Compound & Space group & Theory & Cell volume per atom [Å3/atom] \\
\hline
Ti₃V₂N₅ & R-3m & GGA-PBEsol & 9.0 \\